Relaxed structures from a DFT study of an ordered monolayer of the amine C4H11N (R-NH2 → RNH2*, R = butyl) on bare Ti(0001)

They can include metastable forms, forms that only their symmetry keeps from distorting, and reference structures, such as a clean host or a free molecule. Many lattices were held, and may come from another functional. Learned potentials proposed many of the starting structures, and made any amorphous part.

A slab (8 C, 22 H, 2 N and 20 Ti atoms), relaxed in rev-vdW-DF2 with the first 10 atoms held:
52
Lattice="-7.319 2.5354 0 0 -5.0707 0 0 0 36" pbc="T T F"
Ti -2.928 -3.38 1
Ti 0 -3.381 1
Ti -4.391 -0.845 1
Ti -1.464 -0.845 1
Ti -5.855 1.69 1
Ti -1.464 -4.226 3.313
Ti -5.855 -1.69 3.313
Ti -2.928 -1.69 3.313
Ti 0 -1.69 3.313
Ti -4.391 0.845 3.313
Ti -2.963 -3.298 5.653
Ti -4.259 -0.882 5.665
Ti -1.451 -0.927 5.738
Ti -7.245 -0.729 5.668
Ti -5.974 1.686 5.665
Ti -1.429 -4.205 7.724
Ti -5.81 -1.698 7.739
Ti -4.411 0.814 7.713
Ti -2.874 -1.807 8.184
Ti -7.299 0.886 8.233
H -4.072 -1.084 10.229
H -6.089 0.346 10.318
N -3.123 -1.486 10.393
N -7.052 0.719 10.454
H -2.51 -0.672 10.556
H -0.324 -2.636 10.664
H -3.898 -3.181 11.328
H -6.324 -2.584 11.281
C -3.129 -2.413 11.536
H -0.74 -0.277 11.481
C -7.089 1.726 11.527
H -2.166 -2.956 11.561
H -4.394 -1.255 12.849
C -3.383 -1.709 12.87
C -6.868 1.136 12.919
H -2.675 -0.863 12.968
H -5.856 0.688 12.966
H -0.26 -2.236 13.074
H -6.324 -2.085 13.904
H -3.958 -3.461 14.008
H -0.726 0.068 13.981
C -7.037 2.152 14.048
H -2.239 -3.071 14.097
C -3.249 -2.617 14.092
C -3.48 -1.866 15.404
H -4.492 -1.429 15.437
C -6.843 1.532 15.432
H -2.759 -1.038 15.515
H -5.834 1.099 15.535
H -0.251 -1.815 15.604
H -6.972 2.274 16.235
H -3.372 -2.525 16.279

A slab (8 C, 22 H, 2 N and 20 Ti atoms), relaxed in rev-vdW-DF2 with the first 10 atoms held:
52
Lattice="-7.319 2.5354 0 0 -5.0707 0 0 0 36" pbc="T T F"
Ti -2.928 -3.38 1
Ti 0 -3.381 1
Ti -4.391 -0.845 1
Ti -1.464 -0.845 1
Ti -5.855 1.69 1
Ti -1.464 -4.226 3.313
Ti -5.855 -1.69 3.313
Ti -2.928 -1.69 3.313
Ti 0 -1.69 3.313
Ti -4.391 0.845 3.313
Ti -2.98 -3.297 5.655
Ti -4.255 -0.875 5.657
Ti -1.454 -0.934 5.744
Ti -7.267 -0.753 5.654
Ti -5.973 1.655 5.679
Ti -1.465 -4.214 7.726
Ti -5.825 -1.688 7.708
Ti -4.405 0.788 7.73
Ti -2.925 -1.8 8.216
Ti -0.01 -1.767 8.213
H -6.576 2.141 10.191
H -4.196 -1.697 10.438
N -7.08 1.261 10.427
N -3.162 -1.745 10.455
H -2.829 -0.792 10.668
H -0.666 -0.971 10.807
H -5.331 0.282 10.952
H -1.675 -3.1 11.059
H -3.33 -3.628 11.337
C -2.662 -2.752 11.416
C -6.319 0.472 11.412
H -6.802 -0.518 11.515
H -5.642 -2.953 12.634
C -6.165 1.15 12.773
C -2.58 -2.241 12.854
H -2.033 -1.275 12.857
H -3.594 -2.012 13.228
H -7.16 1.397 13.188
H -4.403 0.05 13.332
H -0.888 -3.471 13.403
C -1.88 -3.204 13.814
C -5.391 0.283 13.766
H -2.451 -4.148 13.872
H -5.907 -0.689 13.882
H -4.719 -3.153 15.038
C -5.208 0.935 15.134
C -1.717 -2.614 15.215
H -1.154 -1.666 15.181
H -6.175 1.093 15.636
H -2.697 -2.396 15.67
H -4.584 0.315 15.799
H -1.182 -3.299 15.891

A slab (8 C, 22 H, 2 N and 20 Ti atoms), relaxed in rev-vdW-DF2 with the first 10 atoms held:
52
Lattice="-7.319 2.5354 0 0 -5.0707 0 0 0 36" pbc="T T F"
Ti -2.928 -3.38 1
Ti 0 -3.381 1
Ti -4.391 -0.845 1
Ti -1.464 -0.845 1
Ti -5.855 1.69 1
Ti -1.464 -4.226 3.313
Ti -5.855 -1.69 3.313
Ti -2.928 -1.69 3.313
Ti 0 -1.69 3.313
Ti -4.391 0.845 3.313
Ti -0.113 -3.417 5.678
Ti -4.443 -0.763 5.658
Ti -1.407 -0.758 5.652
Ti -5.713 1.663 5.656
Ti -2.914 -3.473 5.752
Ti -5.866 -1.748 7.731
Ti -2.929 -1.676 7.723
Ti -7.278 0.842 7.701
Ti -1.466 -4.326 8.199
Ti -4.395 0.732 8.219
H -0.777 -2.885 10.153
N -1.244 -3.784 10.399
H -5.678 0.866 10.437
N -4.645 0.829 10.462
H -4.328 -3.279 10.659
H -2.167 -3.516 10.759
H -6.784 -2.148 10.967
H -3.14 -0.485 11.119
C -0.463 -4.514 11.413
H -4.789 -1.039 11.378
H -0.912 -0.446 11.544
C -4.139 -0.149 11.45
H -7.181 -0.267 12.583
C -0.348 -3.784 12.75
H -3.579 -3.692 12.867
C -4.089 0.393 12.879
H -1.359 -3.56 13.143
H -5.114 0.592 13.242
H -5.863 -2.237 13.389
H -2.347 -0.743 13.462
C -6.876 -2.046 13.788
H -3.875 -1.497 13.921
C -3.355 -0.524 13.86
H -0.023 -0.506 13.917
H -6.356 -0.334 15.036
C -6.777 -1.347 15.143
H -2.74 -4.001 15.215
C -3.237 0.085 15.257
H -0.45 -3.779 15.61
H -4.228 0.237 15.712
H -6.135 -1.905 15.843
H -2.653 -0.557 15.935

A slab (20 Ti atoms), relaxed in rev-vdW-DF2 with the first 10 atoms held:
20
Lattice="-7.319 2.5354 0 0 -5.0707 0 0 0 36" pbc="T T F"
Ti -2.928 -3.38 1
Ti 0 -3.381 1
Ti -4.391 -0.845 1
Ti -1.464 -0.845 1
Ti -5.855 1.69 1
Ti -1.464 -4.226 3.313
Ti -5.855 -1.69 3.313
Ti -2.928 -1.69 3.313
Ti 0 -1.69 3.313
Ti -4.391 0.845 3.313
Ti -2.931 -3.341 5.692
Ti -4.335 -0.857 5.693
Ti -1.452 -0.862 5.696
Ti -7.293 -0.802 5.69
Ti -5.89 1.683 5.695
Ti -1.447 -4.226 7.801
Ti -5.839 -1.69 7.814
Ti -4.387 0.844 7.812
Ti -2.902 -1.69 7.884
Ti -0.002 -1.69 7.885

A slab (4 C, 11 H, 1 N and 12 Ti atoms), relaxed in rev-vdW-DF2 with the first 6 atoms held:
28
Lattice="4.3914 2.5354 0 -4.3914 2.5354 0 0 0 36" pbc="T T F"
Ti -2.928 1.69 1
Ti 0 1.69 1
Ti 2.928 1.69 1
Ti -1.464 0.845 3.313
Ti 1.464 0.845 3.313
Ti 0 3.381 3.313
Ti 0.089 1.646 5.675
Ti 2.844 1.659 5.668
Ti -2.919 1.809 5.692
Ti -1.443 0.85 7.749
Ti -0.016 3.39 7.732
Ti 1.501 0.913 8.24
H -3.662 2.306 10.292
N -3.025 3.11 10.45
H -2.111 2.714 10.708
H 0.032 2.063 11.056
H 2.294 3.031 11.291
C 0.841 1.458 11.511
C 1.908 2.372 12.092
H 0.399 0.857 12.327
H 2.768 1.764 12.434
H 0.505 3.787 12.922
H -1.567 2.258 13.219
C 1.359 3.178 13.271
C -1.998 1.544 13.938
H 0.946 2.48 14.022
H -1.165 0.952 14.353
H -2.438 2.125 14.764

A slab (4 C, 11 H, 1 N and 12 Ti atoms), relaxed in rev-vdW-DF2 with the first 6 atoms held:
28
Lattice="4.3914 2.5354 0 -4.3914 2.5354 0 0 0 36" pbc="T T F"
Ti -2.928 1.69 1
Ti 0 1.69 1
Ti 2.928 1.69 1
Ti -1.464 0.845 3.313
Ti 1.464 0.845 3.313
Ti 0 3.381 3.313
Ti -0.086 1.633 5.682
Ti 2.929 1.781 5.672
Ti 1.557 4.167 5.686
Ti -2.918 3.375 7.745
Ti -0.011 3.374 7.745
Ti 2.923 3.332 8.237
N -1.405 1.021 10.468
H -1.474 2.055 10.457
H 0.656 0.893 10.729
H 2.094 3.188 10.823
C -0.253 0.573 11.276
H -0.245 4.537 11.256
C -0.222 1.103 12.707
H -0.283 2.21 12.685
H -2.462 3.563 12.858
H -1.112 0.754 13.268
C 1.053 0.679 13.438
H -3.274 2.11 13.445
C 1.136 1.209 14.869
H 1.099 2.312 14.886
H -2.323 3.432 15.364
H 0.293 0.841 15.477

A slab (4 C, 11 H, 1 N and 12 Ti atoms), relaxed in rev-vdW-DF2 with the first 6 atoms held:
28
Lattice="4.3914 2.5354 0 -4.3914 2.5354 0 0 0 36" pbc="T T F"
Ti -2.928 1.69 1
Ti 0 1.69 1
Ti 2.928 1.69 1
Ti -1.464 0.845 3.313
Ti 1.464 0.845 3.313
Ti 0 3.381 3.313
Ti -0.091 1.64 5.684
Ti 2.924 1.79 5.675
Ti 1.545 4.176 5.676
Ti -2.928 3.376 7.744
Ti -0.005 3.387 7.742
Ti 2.896 3.369 8.231
N -1.274 0.913 10.456
H -0.407 1.48 10.453
H -2.038 1.513 10.796
H -0.372 4.132 10.753
H 2.321 1.677 11.232
C 3.277 2.231 11.276
H 0.26 0.531 12.721
C 3.713 2.474 12.719
H 0.278 3.084 12.908
H 2.959 3.087 13.251
H -1.396 3.114 13.468
C -0.454 3.696 13.47
C 0.029 3.893 14.905
H 0.988 4.438 14.929
H 0.178 2.93 15.419
H -0.699 4.478 15.492

A slab (8 C, 22 H, 2 N and 28 Ti atoms), relaxed in rev-vdW-DF2 with the first 14 atoms held:
60
Lattice="-10.2465 2.5354 0 0 -5.0707 0 0 0 36" pbc="T T F"
Ti -5.855 -3.381 1
Ti -2.928 -3.381 1
Ti 0 -3.381 1
Ti -7.319 -0.845 1
Ti -4.391 -0.845 1
Ti -1.464 -0.845 1
Ti -8.783 1.69 1
Ti -1.464 -4.226 3.313
Ti -8.783 -1.69 3.313
Ti -5.855 -1.69 3.313
Ti -2.928 -1.69 3.313
Ti 0 -1.69 3.313
Ti -7.319 0.845 3.313
Ti -4.391 0.845 3.313
Ti -1.475 -0.981 5.614
Ti -5.778 -3.449 5.683
Ti -3.027 -3.381 5.697
Ti -10.154 -0.88 5.695
Ti -7.404 -0.883 5.69
Ti -4.361 -0.749 5.691
Ti -8.771 1.792 5.681
Ti -1.469 -4.279 7.695
Ti -5.857 -1.7 7.745
Ti -2.966 -1.661 7.816
Ti -7.308 0.849 7.771
Ti -10.184 0.878 7.761
Ti -8.782 -1.67 8.27
Ti -4.361 0.876 8.27
H -4.939 -0.236 10.428
H -9.712 2.396 10.377
N -9.16 -1.802 10.464
N -4.446 0.673 10.483
H -9.845 -1.052 10.641
H -5.149 -3.701 10.771
H -2.426 -2.594 10.898
H -2.53 -0.001 10.98
H -7.317 0.028 11.129
H -7.313 -2.488 11.163
C -3.327 0.602 11.453
C -8.164 -1.901 11.554
C -2.795 -3.093 11.818
C -7.692 -0.529 12.011
H -3.62 -2.467 12.213
H -0.703 -1.305 12.32
H -8.589 -2.451 12.417
H -8.557 0.043 12.399
H -3.653 0.076 12.372
H -0.879 -3.842 12.475
H -5.719 -1.118 12.666
C -1.676 -3.18 12.859
H -5.872 1.418 12.943
C -6.617 -0.632 13.095
C -1.085 -1.818 13.22
H -1.847 -1.163 13.672
C -6.238 0.714 13.708
H -2.059 -3.672 13.773
H -0.255 -1.912 13.939
H -6.97 -1.308 13.896
H -7.109 1.183 14.195
H -5.447 0.605 14.467

A slab (8 C, 22 H, 2 N and 28 Ti atoms), relaxed in rev-vdW-DF2 with the first 14 atoms held:
60
Lattice="5.8552 5.0707 0 -7.319 2.5354 0 0 0 36" pbc="T T F"
Ti -2.928 1.69 1
Ti 0 1.69 1
Ti -4.391 4.226 1
Ti -1.464 4.226 1
Ti 1.464 4.226 1
Ti 4.391 4.226 1
Ti 0 6.761 1
Ti -1.464 0.845 3.313
Ti -5.855 3.381 3.313
Ti -2.928 3.381 3.313
Ti 0 3.381 3.313
Ti 2.928 3.381 3.313
Ti -1.464 5.916 3.313
Ti 1.464 5.916 3.313
Ti -0.004 6.813 5.611
Ti -2.899 1.591 5.662
Ti 1.36 4.098 5.684
Ti -4.331 4.212 5.658
Ti -1.391 4.25 5.677
Ti 4.4 4.303 5.694
Ti -0.131 1.743 5.765
Ti 1.407 5.892 7.717
Ti -2.849 3.308 7.758
Ti -5.906 3.439 7.776
Ti 2.881 3.395 7.764
Ti -1.443 5.933 7.777
Ti -1.583 0.807 8.247
Ti -0.028 3.344 8.277
H 1.145 4.27 10.19
H -2.496 1.848 10.334
N -1.773 1.113 10.444
N 0.305 3.743 10.526
H -0.887 1.608 10.609
H -0.412 4.465 10.691
H 1.211 1.212 10.77
H -2.776 5.947 10.976
H 2.561 2.22 11.231
H 2.734 4.951 11.453
C 1.58 1.86 11.592
C 3.761 5.324 11.601
H -1.558 7.044 11.622
C 0.628 3.029 11.789
C 4.723 4.16 11.774
H 0.783 6.787 11.828
H -0.32 2.668 12.226
H -3.668 2.674 12.327
H -2.103 0.861 12.529
H 1.049 3.734 12.534
C -4.675 2.353 12.638
H -2.035 4.105 12.587
C -5.573 3.567 12.866
H 0.752 0.702 13.222
C -2.743 6.074 13.162
H 3.522 3.25 13.321
H -0.778 5.15 13.294
C -1.84 4.863 13.364
H -4.57 1.741 13.549
H -5.159 4.192 13.679
H 4.798 4.302 13.932
H -1.996 4.387 14.345

A slab (8 C, 22 H, 2 N and 28 Ti atoms), relaxed in rev-vdW-DF2 with the first 14 atoms held:
60
Lattice="-10.2465 2.5354 0 0 -5.0707 0 0 0 36" pbc="T T F"
Ti -5.855 -3.381 1
Ti -2.928 -3.381 1
Ti 0 -3.381 1
Ti -7.319 -0.845 1
Ti -4.391 -0.845 1
Ti -1.464 -0.845 1
Ti -8.783 1.69 1
Ti -1.464 -4.226 3.313
Ti -8.783 -1.69 3.313
Ti -5.855 -1.69 3.313
Ti -2.928 -1.69 3.313
Ti 0 -1.69 3.313
Ti -7.319 0.845 3.313
Ti -4.391 0.845 3.313
Ti -5.863 -3.52 5.606
Ti -2.917 -3.293 5.681
Ti -10.177 -0.911 5.687
Ti -7.423 -0.863 5.696
Ti -4.301 -0.888 5.705
Ti -1.55 -0.891 5.701
Ti -8.772 1.78 5.686
Ti -5.869 -1.755 7.699
Ti -1.46 -4.232 7.783
Ti 0 -1.713 7.763
Ti -7.36 0.878 7.787
Ti -4.336 0.883 7.762
Ti -8.763 -1.724 8.261
Ti -2.935 -1.736 8.279
H -3.881 -0.677 10.337
N -3.371 -1.57 10.464
N -8.715 -1.475 10.471
H -9.618 -0.969 10.509
H -4.094 -2.282 10.644
H -7.977 -0.762 10.58
H -6.852 1.604 10.776
H -1.519 -0.942 11.223
H -9.306 1.744 11.249
H -1.589 -3.447 11.3
C -8.629 -2.5 11.537
C -2.414 -1.477 11.59
C -7.213 -3.02 11.726
H -6.536 -2.167 11.936
C -2.042 -2.854 12.12
H -5.289 0.095 12.173
H -2.97 -3.385 12.407
H -2.852 -0.88 12.413
H -8.99 -2.082 12.496
H -7.79 0.18 12.652
C -7.124 1.038 12.869
H -0.11 -2.433 13.01
C -5.699 0.538 13.097
C -1.112 -2.775 13.335
H -0.654 -4.908 13.433
H -5.037 -3.7 13.391
H -7.516 1.489 13.8
H -5.651 -0.224 13.891
H -1.485 -1.999 14.027
C -0.995 -4.096 14.091
H -1.973 -4.397 14.505
H -0.286 -4.021 14.931

A slab (28 Ti atoms), relaxed in rev-vdW-DF2 with the first 14 atoms held:
28
Lattice="-10.2465 2.5354 0 0 -5.0707 0 0 0 36" pbc="T T F"
Ti -5.855 -3.381 1
Ti -2.928 -3.381 1
Ti 0 -3.381 1
Ti -7.319 -0.845 1
Ti -4.391 -0.845 1
Ti -1.464 -0.845 1
Ti -8.783 1.69 1
Ti -1.464 -4.226 3.313
Ti -8.783 -1.69 3.313
Ti -5.855 -1.69 3.313
Ti -2.928 -1.69 3.313
Ti 0 -1.69 3.313
Ti -7.319 0.845 3.313
Ti -4.391 0.845 3.313
Ti -5.832 -3.408 5.688
Ti -2.949 -3.38 5.693
Ti -10.222 -0.852 5.691
Ti -7.344 -0.871 5.691
Ti -1.467 -0.878 5.688
Ti -4.379 -0.823 5.69
Ti -8.79 1.713 5.689
Ti -1.459 -4.239 7.804
Ti -5.843 -1.701 7.808
Ti -2.93 -1.698 7.84
Ti -10.233 0.833 7.831
Ti -7.317 0.834 7.812
Ti -8.783 -1.704 7.875
Ti -4.381 0.835 7.871
